{"formula": "amorphous HfO2 with 6.7 OH per nm²", "case": "reaction ethanedithiol → C2H5S2* + H* (by S-H scission; ethanedithiol = 1,2-ethanedithiol), 1.19 nm² cell", "xc": "r2SCAN+rVV10", "remark": "one patch of a glass that a learned potential made", "Bader atomic charge of the Hf atom taking part in the reaction, at the transition state [e]": 2.70, "Bader atomic charge of the O atom taking part in the reaction, at the transition state [e]": -1.23, "Bader atomic charge of the S atom taking part in the reaction, at the transition state [e]": -0.49, "Bader atomic charge of the H atom taking part in the reaction, at the transition state [e]": 0.45}